Computed values

wollastonite (CaSiO₃) (P1̄) (300 K) was studied in r2SCAN, where its cubic forces at classical thermal displacements percent of harmonic equals 14, its four phonon percent of heat carrying phonons scattering equals 9 and its tunnelling percent of conductivity equals 13.